According to transition-state theory on r2SCAN+rVV10, the reaction O-H* + Ru(tmm)(CO)3 → O-Ru(CO)3(tmm·H)* (Ru(tmm)(CO)3 = tricarbonyl(trimethylenemethane)ruthenium) at a full inhibitor layer of 3-hexyne (bound by hexyne + H* → C6H11*; 2.7 per nm²), less one molecule per cell, on amorphous TiO₂ with 4.1 OH per 100 Å² of surface (1.46 nm² supercell, gas pressure 10 Pa) (remark: not checked against measurements; one patch of a glass that a learned potential made; with estimated vibrations) has a Arrhenius activation energy of the reaction from the adsorbed state (250 °C) of 1.07 eV, a log10 of the prefactor of the reaction from the adsorbed state in s⁻¹ (250 °C) of 12.2, a log10 of the rate constant of the reaction from the adsorbed state in s⁻¹ (250 °C) of 1.8, a log10 of the reverse rate constant in s⁻¹ (250 °C) of 2.1 and a log10 of the forward rate per site in s⁻¹, ignoring the reverse reaction (250 °C) of -5.7.